β-Si₃N₄(0001) with NH₂ and NH coverages of 6.0 and 6.0 nm⁻², band of the symmetric Si-H stretch of SiH2 bonded to I and N (one mode per cell) at the reacting site after the step N-H* + SiH2I2 → N-SiH2I* + HI, cell covering 1.5 square nanometres by DFT (PBEsol) (remark: the product may have lower forms) => average length of the stretching bonds 1.494 Å
α-cristobalite SiO2(101) with 4.9 Si-H per nm², band of the Si-H stretch of SiH bonded to three O (8 modes per cell), cell covering 1.6 square nanometres by DFT (PBEsol) => average length of the stretching bonds 1.482 Å
OH-covered monoclinic HfO₂(-111) (2.3 terminal OH nm⁻², 2.3 bridging OH nm⁻²), band of the Hf-O stretch of OH bonded to Hf (mixed with the torsion of OH bonded to Hf; one mode per cell) at the reacting site before the step O-H* + SiMe2(NMe2)2 → O-SiMe2(NMe2)* + HNMe2, cell covering 1.3 square nanometres by DFT (PBEsol) => average length of the stretching bonds 2.049 Å
Si(001)-2×1 with adsorbed H on all spectator sites, band of the symmetric Si-H stretch of SiH3 bonded to Si (one mode per cell) at the reacting site after the step Si2H6(g) → SiH3* + SiH3* (at the two atoms of one dimer (bare Si and bare Ge)), cell covering 2.4 square nanometres by rev-vdW-DF2 (remark: the product may have lower forms) => average length of the stretching bonds 1.498 Å
AlN(0001), with NH2 on three in four of the top Al atoms and NH3 on the rest, band of the Al-N stretch of NH3 bonded to Al (mixed with the motion of the slab's own bonds; wag of NH2 bonded to Al; 4 modes per cell), 1.0 nm² cell by rev-vdW-DF2 (remark: the slab has an unscreened polarization field) => average length of the stretching bonds 1.943 Å
hydroxylated α-Al2O3(0001), with 15.3 bridging OH per nm², band of the O-H stretch of hydrogen-bonded OH bonded to two Al (one mode per cell) at the reacting site after the step O-MoF5* + H2O → O-MoF4(OH)* + HF (earlier: MoF6 binds at O-H and loses F as HF), 1.4 nm² cell by r2SCAN+rVV10 (remark: the product may have lower forms) => average length of the stretching bonds 0.962 Å, Cartesian force constant of the bonded pair projected onto the bond axis 48.4 eV/Å², hydrogen-bonding distance r(H···O) 1.93 Å
GaN(10-10) fully covered with Ga–NH₂ and N–H groups (one adsorbate per top-layer Ga or N), band of the symmetric N-H stretch of weakly hydrogen-bonded NH2 bonded to Ga (6 modes per cell), cell covering 1.0 square nanometres by r2SCAN+rVV10 => average length of the stretching bonds 1.019 Å, Cartesian force constant of the bonded pair projected onto the bond axis 39.2 eV/Å², hydrogen-bonding distance r(H···N) 2.25 Å